Simulation summary

Task: estimate the r²SCAN result for an O atom (bonded to 1 In and 2 Ga; 3.63 Å from the defect) at an O vacancy (charge +2; the missing O was bonded to 1 In, 1 Ga and 1 Zn; nearest metals Zn at 1.7 Å, In at 2.1 Å, Ga at 2.9 Å, Zn at 3.2 Å and Zn at 3.5 Å) in a-InGaZnO<sub>4</sub> model prepared by cooling at 270 K/ps (remark: not checked against measurements; a learned potential made the glass; includes a lasting rearrangement of the glass; without the cell's charged background, about 0.2 eV higher per unit of positive charge; with the core hole its sign may differ).
Answer: initial-state oxygen 1s core-electron binding energy minus its mean value in the film without defects 0.36 eV and initial-state ΔBE(O 1s) vs. the same atom without the defect 0.56 eV

Task: estimate the r²SCAN result for an O atom (bonded to 3 In and 1 Zn; 3.35 Å from the defect) at an O vacancy (charge +2; the missing O was bonded to 2 In and 2 Zn; nearest metals Zn at 2.4 Å, In at 2.4 Å, In at 2.4 Å, Zn at 2.9 Å and Zn at 3.4 Å) in amorphous 1:1:4 indium-gallium-zinc oxide (remark: not checked against measurements; a learned potential made the glass; without the cell's charged background, about 0.2 eV higher per unit of positive charge; with the core hole its sign may differ).
Answer: initial-state oxygen 1s core-electron binding energy minus its mean value in the film without defects -0.06 eV and initial-state ΔBE(O 1s) vs. the same atom without the defect 0.25 eV